Calculated properties

We ran r²SCAN+rVV10 on a free-standing (-111) film of 6 cation layers cut from monoclinic (P21/c) ZrO2 (2×1 cell, bare, doped with 2 Al for Zr and 1 O vacancy per 89 Å² cell, dopants in the second cation layer) (remark: not checked against measurements) and found that its mean change on doping in the bond vectors of cation layer 1 (counted from the face near the dopants) is 0.23 Å, its mean change on doping in the bond vectors of cation layer 2 (counted from the face near the dopants) is 0.31 Å, its mean change on doping in the bond vectors of cation layer 3 (counted from the face near the dopants) is 0.10 Å, its mean change on doping in the bond vectors of cation layer 4 (counted from the face near the dopants) is 0.03 Å, its mean change on doping in the bond vectors of cation layer 5 (counted from the face near the dopants) is 0.01 Å and its mean change on doping in the bond vectors of cation layer 6 (counted from the face near the dopants) is 0.00 Å.

We ran r²SCAN+rVV10 on a vacuum-separated ZrO2 (001) slab containing 6 cation planes and constructed from the antipolar orthorhombic structure (space group Pbca) (indexed on a 10.1 × 5.3 × 5.1 Å cell, bare, doped with 2 Gd for Zr and 1 O vacancy per 53 Å² cell, dopants in the second cation layer) (remark: not checked against measurements) and found that its mean change on doping in the bond vectors of cation layer 1 (counted from the face near the dopants) is 0.94 Å, its mean change on doping in the bond vectors of cation layer 2 (counted from the face near the dopants) is 0.90 Å, its mean change on doping in the bond vectors of cation layer 3 (counted from the face near the dopants) is 0.37 Å, its mean change on doping in the bond vectors of cation layer 4 (counted from the face near the dopants) is 0.06 Å, its mean change on doping in the bond vectors of cation layer 5 (counted from the face near the dopants) is 0.02 Å and its mean change on doping in the bond vectors of cation layer 6 (counted from the face near the dopants) is 0.02 Å.

We ran r²SCAN+rVV10 on an unsupported 6-cation-layer (001) slab cleaved from ferroelectric o-Hf0.5Zr0.5O2 (Pca21) (polar axis c, Hf and Zr in alternate planes, 1×2 cell, with 2 × (OH⁻ added on the positive face and H⁺ added on the negative face), doped with 1 La for Hf and 1 F for O per 53 Å² cell, dopants in the outermost cation layer at the polarization's negative face) (remark: not checked against measurements) and found that its mean change on doping in the bond vectors of cation layer 1 (counted from the polarization's positive face) is 0.00 Å, its mean change on doping in the bond vectors of cation layer 2 (counted from the polarization's positive face) is 0.01 Å, its mean change on doping in the bond vectors of cation layer 3 (counted from the polarization's positive face) is 0.02 Å, its mean change on doping in the bond vectors of cation layer 4 (counted from the polarization's positive face) is 0.05 Å, its mean change on doping in the bond vectors of cation layer 5 (counted from the polarization's positive face) is 0.17 Å and its mean change on doping in the bond vectors of cation layer 6 (counted from the polarization's positive face) is 0.33 Å.

When a vacuum-separated Hf0.5Zr0.5O2 (101) slab containing 6 cation planes and constructed from the tetragonal structure (space group P42/nmc) (indexed on a 3.6 × 3.6 × 5.2 Å cell, Hf and Zr in alternate planes, bare, doped with 1 Ti for Hf per 45 Å² cell, dopants in the middle layers) is calculated with r²SCAN+rVV10 (remark: not checked against measurements), the mean change on doping in the bond vectors of cation layer 1 (counted from the surface, mean of both faces) is 0.10 Å, the mean change on doping in the bond vectors of cation layer 2 (counted from the surface, mean of both faces) is 0.10 Å and the mean change on doping in the bond vectors of cation layer 3 (counted from the surface, mean of both faces) is 0.15 Å.

When an unsupported (111) nanosheet comprising 6 cationic layers of m-HfO2 (P21/c) (bare, doped with 2 Al for Hf and 1 O vacancy per 49 Å² cell, dopants in the outermost cation layer) is calculated with r²SCAN+rVV10 (remark: not checked against measurements), the mean change on doping in the bond vectors of cation layer 1 (counted from the face near the dopants) is 0.67 Å, the mean change on doping in the bond vectors of cation layer 2 (counted from the face near the dopants) is 0.13 Å, the mean change on doping in the bond vectors of cation layer 3 (counted from the face near the dopants) is 0.03 Å, the mean change on doping in the bond vectors of cation layer 4 (counted from the face near the dopants) is 0.01 Å, the mean change on doping in the bond vectors of cation layer 5 (counted from the face near the dopants) is 0.01 Å and the mean change on doping in the bond vectors of cation layer 6 (counted from the face near the dopants) is 0.01 Å.

We ran r²SCAN+rVV10 on a free-standing (-111) film of 6 cation layers cut from monoclinic (P21/c) HfO2 (bare, doped with 1 Ta for Hf and 1 N for O per 44 Å² cell, dopants in the middle layers) (remark: not checked against measurements) and found that its mean change on doping in the bond vectors of cation layer 1 (counted from the surface, mean of both faces) is 0.01 Å, its mean change on doping in the bond vectors of cation layer 2 (counted from the surface, mean of both faces) is 0.02 Å and its mean change on doping in the bond vectors of cation layer 3 (counted from the surface, mean of both faces) is 0.06 Å.